Calculated properties

silicon-I, neutral Si vacancy (v_{Si}), 54-atom cell; SCC-DFTB (tight binding); net spin magnetic moment per cell: 0.000 μB; max. atomic spin moment ms: 0.000 μB
NiO (nickel oxide) in R3̄m, #166, Au-for-Ni substitution (Au_{Ni}), 1 in 14; PW91; net spin magnetic moment per cell: 1 μB; max. atomic spin moment ms: 1.363 μB
Ba₂ZrPbO₆ in P4/mmm, #123, Al-for-Zr substitution (Al_{Zr}), 1 in 4; PBE; net spin magnetic moment per cell: 1 μB; max. atomic spin moment ms: 0.112 μB
Cd5HgS3Te3 in P3m1, Sb substituting for Te (site 2 of 3), 1 in 9; PBE (remark: doubtful: the moment doesn't fit the electron count, so bands are partly filled on this k-mesh); net spin magnetic moment per cell: 0.571 μB; max. atomic spin moment ms: 0.202 μB